First-principles data

- HfRu/AlGaN₂(0001̄) interface: r2SCAN specific interface energy γ_i -0.12 J/m2
- Nb₃In/AlGaN₂(0001) interface: r2SCAN specific interface energy γ_i 0.19 J/m2